Calculated properties

ZrCl4/fluorinated m-HfO2(-111) (18.3 F nm⁻²), molecular adsorbate, areal density 0.76 nm⁻² by rev-vdW-DF2//r2SCAN+rVV10 (remark: not checked against measurements; partly dissociated, with a bond stretched by over 18%; the surface is metastable, as it has a lower form) -> adsorption energy (negative if bound) -0.53 eV
the reaction WO2Cl* → WOCl* + O* on W(110) by harmonic transition-state theory on RPBE//rev-vdW-DF2 -> log10 of the forward rate constant in s⁻¹ (200 °C) 11.9, log10 of the forward rate constant in s⁻¹ (300 °C) 12.1, log10 of the forward rate constant in s⁻¹ (400 °C) 12.2, log10 of the backward rate constant in s⁻¹ (300 °C, per site at unit coverages) 5.7
wurtzite AlN:O with 6.25% anion-site substitution and 2.08% of cation sites vacant for charge compensation, (0001) film at +1% biaxial strain, Al47N45O3 cell, single domain by r2SCAN+rVV10 (remark: not checked against measurements) -> elastic constant C11 373 GPa, elastic constant C12 121 GPa, elastic constant C13 105 GPa, elastic constant C33 337 GPa, elastic constant C44 121 GPa
α-cristobalite SiO2(101) surface with 4.9 single silanol groups per nm², C atom (in C2H6InO3; bonded to 2 H, O and In) of the adsorbed product of the step O-InMe2* + O3 → O-InMe(CH2-OOOH)* (earlier: InMe3 binds at O-H and loses Me as CH4), surface coverage 0.61 nm⁻² by r2SCAN on r2SCAN+rVV10 geometries (remark: the product may have lower forms) -> Bader charge of C (ground state) 0.08 e, Bader charge of C (with the core hole, counting its charge) -0.63 e, adsorbate's gain of Bader electrons with the core hole (which overstates the charge transfer) 0.12
rutile-structured TiO2 with Al-for-Ti and F-for-O substitutions (1 and 1, respectively, per 8-f.u. supercell), fully strained (110) epilayer on RuO2, lowest-energy configuration sampled, SG Cm, axes as in ideal rutile, a ≤ b by PBEsol on r2SCAN+rVV10 geometries (remark: not checked against measurements) -> mean Born effective charge of O along a -2.92 e, mean Born effective charge of O along b -2.92 e, mean Born effective charge of O along c -3.19 e, mean Born effective charge of F along a -1.63 e, mean Born effective charge of F along b -1.63 e, mean Born effective charge of F along c -1.61 e
bare Ru(0001), (1,3-cyclohexadiene)(p-cymene)ruthenium adsorbed on a full inhibitor layer of acetylacetone (enol) (bound by Hacac → C5H7O2* + ½ H2; 2.5 per nm²), less one molecule per cell,, 1.57 nm² cell by r2SCAN+rVV10 -> shortest distance from the molecule's H to the surface's Ru 2.68 Å, height of the precursor's Ru above the undisturbed layer's top heavy atom 2.7 Å, net Bader charge of the adsorbed molecule -0.02 e
4H-SiC(000-1) with bilayer steps and an adsorbed H layer, reaction H* + H* → H2(g) (recombinative desorption) at an atom of a step's edge and a top atom bonded to it (Si-H and C-H), periodic surface cell, 2.62 nm² by ωB97M-V//r2SCAN+rVV10 (remark: not checked against measurements) -> reaction energy (to the separated products) 3.06 eV, reaction energy (to the adsorbed products, before desorption) 2.94 eV, desorption energy of the gaseous product 0.12 eV
orthorhombic titanium monosilicide (Pnma), one N atom captured by the Si monovacancy, relative to the defect-free crystal, N adjacent to 5 Ti, NH3 as N source and H2 as by-product, pure Si as reservoir for the removed Si by DFT (r2SCAN) (remark: not checked against measurements) -> solution energy (without zero-point energy) 1.71 eV, solution energy (with zero-point energy) 1.27 eV
the reaction Mo(PF3)6(g) + 9 H2(g) + 6 NH3(g) → Mo(s) + 3 N2(g) + 6 PH3(g) + 18 HF(g) by optB88-vdW//rev-vdW-DF2 (remark: this method missed its lab check, putting depositions too far uphill) -> electronic reaction energy 17.04 eV, reaction free energy with each gas at 1 bar (200 °C) 7.55 eV, reaction free energy with each gas at 1 bar (300 °C) 5.73 eV, reaction free energy with each gas at 1 bar (400 °C) 3.92 eV
gas-phase ligand exchange Cu(acac)2 + SiH2Cl2 → Cu(acac)Cl + SiH2ClOC(CH3)(CHC(CH3)(O)), acac: acetylacetonate by PBE0-D3(BJ)//ωB97X-D3(BJ) (remark: not checked against measurements) -> activation enthalpy at 298 K (from separated reactants, doublet path) 49.6 kJ/mol
a-In–Ga–Zn–O with cation ratio In:Ga:Zn = 3:1:1, O atom (bonded to 4 In at 2.14 to 2.35 Å), pristine, quenched model 3 by HSE06 on r2SCAN geometries (remark: such values missed their lab check; a learned potential made the glass; the sign means little, as η is near 1) -> quadrupole coupling C_Q of ¹⁷O -2.95 MHz
Si3H8* → SiH3SiH2* + SiH3* step on ruthenium/silicon-terminated CsCl-type RuSi(110) by harmonic transition-state theory on optB88-vdW//rev-vdW-DF2 (remark: the same calculation in rev-vdW-DF2 missed its lab check on barriers; the barrier may be too low, as DFT didn't follow the whole path; it probably has a faster way to split) -> log10 of the reaction probability per collision from the gas (300 °C) 0.0
otherwise H-covered Si(001)-2×1 with unrebonded SB steps, reaction BCl3(g) → BCl2* + Cl* (dissociative adsorption) at two neighbouring atoms of a step's edge (bare Si and bare Si), 4.73 nm² cell by r2SCAN+rVV10 (remark: not checked against measurements) -> adsorption energy before reaction (negative if bound) -0.63 eV, reaction energy (from the separated reactants to the product) -2.36 eV
the gas-phase dissociation Si2H4⁺ → Si2H3⁺ + H, parent molecule: disilene by ωB97M-V//ωB97X-D3(BJ) (remark: not checked against measurements) -> dissociation energy at 0 K 2.77 eV
wurtzite AlN with 8.33% Ca on the cation sublattice and 8.33% O on the anion sublattice, unstressed, disorder represented by a single Al44Ca4N44O4 quasirandom cell by DFT (PBEsol) -> longitudinal sound speed along c at open circuit 10.03 km/s
the reaction MoO(OH)N* + H* → MoON* + H2O* on Mo/N-terminated β-Mo2N(001) by rev-vdW-DF2 (remark: the saddle is only one stage's, and another may be higher; DFT didn't follow the whole path) -> Mo-O distance in the transition state (breaking bond) 3.30 Å, O-H distance in the transition state (forming bond) 0.98 Å, magnitude of the transition state's imaginary frequency (rigid slab) 185 cm-1, net Bader charge on the adsorbate in the transition state -1.07 e, zero-point correction to the forward barrier 0.13 eV